DFT results

SrCa3Cd4Br16, sheet / PBE / mean nearest-neighbour (NN) spacing: 2.850 angstrom / thickness between the outermost atoms: 3.230 angstrom / lattice constant a: 14.52 angstrom / lattice constant b: 16.82 angstrom / average nearest-neighbor distance around Ca (CN = 6): 2.921 angstrom / average nearest-neighbor distance around Sr (CN = 6): 3.048 angstrom
Sn2SiGeO8 in Immm / PBE (remark: doubtful) / average ε∞: 4.467
Te in C2, No. 5, Sb on a lattice site (site 2 of 2), under +1.5% of biaxial strain in the (11-20) plane, 1 in 24 / r2SCAN+rVV10 / calculated E_LUMO − E_HOMO: 0.000 eV
4H-SiC, neutral C vacancy (site 2 of 2), under -0.75% of biaxial strain in the (0001) plane, 32-atom cell / PBE / mean outward NN displacement Δr around the defect: -0.004 angstrom / largest displacement of a host atom: 0.070 angstrom
HfSn2S5Se, sheet / HSE06 / electron affinity χ: 5.29 eV
(100)-oriented HfTiSi2 surface in Pmn2_1, No. 31, 3.7 Å film / vdW-DF-cx / electron work function: 3.99 eV
(11-20)-oriented MgGeN2 surface in P3m1, No. 156, 9.6 Å film / r2SCAN / electron affinity χ: 3.87 eV
Mo3Se2S4, neutral Se vacancy in a sheet, 36-atom cell, from the pure elements / PET-MAD-S 1.6+D3(BJ) (machine-learned potential) / formation enthalpy: 2.38 eV
In3AlGa2Se6 in Cm, No. 8 / r2SCAN+rVV10 (remark: doubtful: it relaxed to a cell whose proportions differ from the given one's by over 8%) / hole conductivity effective mass (directional harmonic mean): 0.315 m₀
Ga4AlAs5 in I-4, No. 82 / PBEsol / V/N: 23.0 Å3/atom
Li3PS4 in I-42m, No. 121 / r2SCAN+rVV10 / calculated Eg (direct): 3.247 eV
ZrSSe in Cm / r2SCANh / calculated Eg (direct): 1.512 eV
CsRb3Li2In2Cl12 in R3m, No. 160 / r2SCAN / electron effective mass m*: 0.79 m₀
Pt6SeS5Te6 in P31m, No. 157 / PBE+D3(BJ) / electronic density of states near the Fermi level (within about 0.4 eV): 0.390 states/eV per atom / alloy formation enthalpy from the P-3m1 parent compounds PtSTe and PtSeTe: 1.540 meV/atom
SnSb2Te4 in R-3m, No. 166, sheet, 2 layers / LDA / ionisation energy: 4.92 eV
Al2NP in P3m1, neutral O interstitial, under -2% of biaxial strain in the (0001) plane (on the ordered crystal's own axes), 36-atom cell, from the pure elements / PBE (remark: doubtful: it includes the strain energy of another functional's geometry) / formation enthalpy: -1.50 eV